Computed values

Ba2SrZr2PbO9 in P-3m1
functional: hybrid DFT (HSE06)
calculated energy gap: 4.7 eV

ZnGeO3 in R-3c, on the lattice of ZnSnO3
functional: hybrid DFT (HSE06)
calculated energy gap: 1.6 eV